Calculated properties

unfunctionalized (10-10) face of ZnO in the wurtzite structure, Cl atom (bonded to 2 Zn of the surface) of reacted BCl3 (split into BCl2 (on O and Zn) and Cl (on Zn)), adsorbed at an areal density of 0.75/nm² by PBEsol ΔSCF on r²SCAN+rVV10 geometries (remark: not checked against measurements; other products may be lower) -> Cl 2p3/2 binding energy shift relative to Cl bonded to B in gas-phase BCl3 -3.07 eV
bare monoclinic-phase HfO2 (-111) substrate, Cl atom (in Cl3Si; bonded to Si, and to Hf of the surface) of the adsorbed product of the step SiCl4 → SiCl3* + Cl*, adsorbed at an areal density of 0.76/nm² by PBEsol ΔSCF on r²SCAN+rVV10 geometries (remark: not checked against measurements; the product may have lower forms) -> Cl 2p3/2 binding energy shift relative to Cl bonded to Si in gas-phase SiCl4 -1.13 eV
bare Si(100), with buckled dimers (p(2×2)), Cl atom (bonded to Si of the surface; one of 2 alike) of reacted WCl5 (split into Cl3W (on Si) and 2 × Cl (on Si)), coverage 0.85 per nm² by r²SCAN ΔSCF on r²SCAN+rVV10 geometries (remark: not checked against measurements; other products may be lower) -> Cl 2p3/2 binding energy shift relative to Cl bonded to H in gas-phase HCl -3.33 eV, Cl 2p3/2 CLS in the initial-state approximation, relative to Cl bonded to H in isolated HCl molecules -0.10 eV, final-state term of ΔBE(Cl 2p3/2) vs. gas-phase HCl (reference Cl bonded to H) -3.23 eV
hydroxylated anatase TiO2(001) surface (4.7 terminal OH/nm²), Cl atom (bonded to Hf, and to Ti of the surface; one of 3 alike) of intact adsorbed HfCl4, adsorbed at an areal density of 0.78/nm² by PBEsol ΔSCF on r²SCAN+rVV10 geometries (remark: not checked against measurements; the real surface's full reconstruction is left out) -> Cl 2p3/2 binding energy shift relative to Cl bonded to Hf in gas-phase HfCl4 -1.93 eV
bare 4H-SiC(11-20), Cl atom (bonded to Hf, and to Si of the surface; one of 2 alike) of intact adsorbed HfCl4, coverage 0.93 per nm² by HSE06 ΔSCF on r²SCAN+rVV10 geometries (remark: not checked against measurements) -> Cl 2p3/2 binding energy shift relative to Cl bonded to Hf in gas-phase HfCl4 -0.86 eV
Ru(0001) slab with an ordered (2×2) overlayer of O adatoms in threefold hcp positions (¼ monolayer), Cl atom (bonded to Nb, and to 2 Ru of the surface) of intact adsorbed NbCl5, adsorbed at an areal density of 0.99/nm² by r²SCAN ΔSCF on r²SCAN+rVV10 geometries (remark: not checked against measurements) -> ΔEB(Cl 2p3/2) + Φ(adsorbate-free surface), relative to the average over 5 Cl bonded to Nb in gaseous NbCl5 -1.90 eV, initial-state part of the Cl 2p3/2 shift (relative to Cl bonded to Nb in gaseous NbCl5, a mean over 5 such atoms, after adding the adsorbate-free surface's work function) 0.65 eV, final-state (screening) part of the Cl 2p3/2 shift (relative to Cl bonded to Nb in gaseous NbCl5, a mean over 5 such atoms, after adding the adsorbate-free surface's work function) -2.55 eV
amorphous Al2O3 with 7.2 F per nm², Cl atom (in Cl2HSi; bonded to Si; one of 2 alike) of reacted SiHCl3 (split into Cl2HSi (on O) and Cl (on Al)), coverage 0.90 per nm² by PBEsol ΔSCF on r²SCAN+rVV10 geometries (remark: not checked against measurements; one small patch, and a learned potential made the glass; the surface is metastable, as it has a lower form; other products may be lower) -> Cl 2p3/2 binding energy shift relative to Cl bonded to Si in gas-phase SiHCl3 -0.51 eV
clean Rh(111) surface, Cl atom (bonded to Nb, and to 2 Rh of the surface; one of 2 alike) of intact adsorbed NbCl5, adsorbed at an areal density of 1.01/nm² by RPBE ΔSCF on r²SCAN+rVV10 geometries (remark: not checked against measurements; at best metastable, as a reacted form is lower) -> ΔEB(Cl 2p3/2) + Φ(adsorbate-free surface), relative to the average over 5 Cl bonded to Nb in gaseous NbCl5 -2.10 eV
β-Si3N4(0001) surface with 6.0 F and 6.0 NH per nm², Cl atom (bonded to Zr; one of 4 alike) of intact adsorbed ZrCl4, adsorbed at an areal density of 0.67/nm² by PBEsol ΔSCF on r²SCAN+rVV10 geometries (remark: not checked against measurements) -> Cl 2p3/2 binding energy shift relative to Cl bonded to Zr in gas-phase ZrCl4 -1.40 eV
AlN(10-10) with 1 ML of NH2 on Al and 1 ML of H on N (1 ML = one per top-layer atom of that element), Cl atom (bonded to Mo; Cl-Mo 2.31 Å) of intact adsorbed MoO2Cl2, adsorbed at an areal density of 1.08/nm² by HSE06 ΔSCF on r²SCAN+rVV10 geometries (remark: not checked against measurements) -> Cl 2p3/2 binding energy shift relative to Cl bonded to Mo in gas-phase MoO2Cl2 -3.91 eV
Ge(100)-2×1 surface saturated with H–Ge–Ge–SH dimers, all oriented the same way within a row, Cl atom (in ClMoO2; bonded to Mo) of the adsorbed product of the step S-H* + MoO2Cl2 → S-MoO2Cl* + HCl, adsorbed at an areal density of 0.78/nm² by r²SCAN ΔSCF on r²SCAN+rVV10 geometries (remark: not checked against measurements; the product may have lower forms; less sure, as electrons probably drifted into a level that the hole pulls down) -> Cl 2p3/2 binding energy shift relative to Cl bonded to Mo in gas-phase MoO2Cl2 -2.35 eV, final-state term of ΔBE(Cl 2p3/2) vs. gas-phase MoO2Cl2 (reference Cl bonded to Mo) -1.97 eV
bare Mo(110), Cl atom (bonded to W, and to 3 Mo of the surface; one of 2 alike) of intact adsorbed WCl5, coverage 0.89 per nm² by PBEsol ΔSCF on r²SCAN+rVV10 geometries (remark: not checked against measurements; at best metastable, as a reacted form is lower) -> Cl 2p3/2 BE shift (after adding the work function of the surface without adsorbates, reference: Cl attached to H in HCl vapor) -3.07 eV
hydroxylated monoclinic ZrO2 (-111) facet with 4.5 μ-OH groups per nm², Cl atom (bonded to B, and to Zr of the surface; one of 2 alike) of intact adsorbed BCl3, adsorbed at an areal density of 0.75/nm² by r²SCAN ΔSCF on r²SCAN+rVV10 geometries (remark: not checked against measurements; a bond of the surface opens) -> Cl 2p3/2 binding energy shift relative to Cl bonded to B in gas-phase BCl3 -2.40 eV, Cl 2p3/2 CLS in the initial-state approximation, relative to Cl bonded to B in isolated BCl3 molecules -0.83 eV, final-state term of ΔBE(Cl 2p3/2) vs. gas-phase BCl3 (reference Cl bonded to B) -1.57 eV
clean Ta(110) surface, Cl atom (in BCl2; bonded to B) of the adsorbed product of the step BCl3 → BCl2* + Cl*, adsorbed at an areal density of 0.81/nm² by PBEsol ΔSCF on r²SCAN+rVV10 geometries (remark: not checked against measurements; the product may have lower forms) -> Cl 2p3/2 BE shift (after adding the work function of the surface without adsorbates, reference: Cl attached to B in BCl3 vapor) -2.88 eV
bare θ-TaN(0001), ending in Ta, Cl atom (in ClMo; bonded to Mo, and to 3 Ta of the surface) of reacted MoO2Cl2 (split into ClMo (on Ta), 2 × O (on Ta) and Cl (on Ta)), coverage 1.12 per nm² by PBEsol ΔSCF on r²SCAN+rVV10 geometries (remark: not checked against measurements; the surface is metastable, as it has a lower form; other products may be lower) -> Cl 2p3/2 BE shift (after adding the work function of the surface without adsorbates, reference: Cl attached to Mo in MoO2Cl2 vapor) -0.78 eV
bare Co(0001), Cl atom (bonded to 3 Co of the surface; one of 4 alike) of reacted GeCl4 (split into Ge (on Co) and 4 × Cl (on Co)), coverage 1.19 per nm² by RPBE ΔSCF on r²SCAN+rVV10 geometries (remark: not checked against measurements; other products may be lower) -> Cl 2p3/2 BE shift (after adding the work function of the surface without adsorbates, reference: Cl attached to Ge in GeCl4 vapor) -2.99 eV
Si0.5Ge0.5(100)-p(2×2) (clean, asymmetric-dimer model), Cl atom (bonded to Mo) of intact adsorbed MoO2Cl2, adsorbed at an areal density of 0.82/nm² by PBEsol ΔSCF on r²SCAN+rVV10 geometries (remark: not checked against measurements; one random arrangement of the alloy; at best metastable, as a reacted form is lower; less sure, as electrons probably drifted into a level that the hole pulls down) -> Cl 2p3/2 binding energy shift relative to Cl bonded to Mo in gas-phase MoO2Cl2 -3.20 eV
clean W(110) surface, Cl atom (bonded to Ta, and to 2 W of the surface; one of 2 alike) of intact adsorbed TaCl5, adsorbed at an areal density of 0.88/nm² by RPBE ΔSCF on r²SCAN+rVV10 geometries (remark: not checked against measurements; partly dissociated, with a bond stretched by over 18%; at best metastable, as a reacted form is lower) -> ΔEB(Cl 2p3/2) + Φ(adsorbate-free surface), relative to the average over 5 Cl bonded to Ta in gaseous TaCl5 -1.98 eV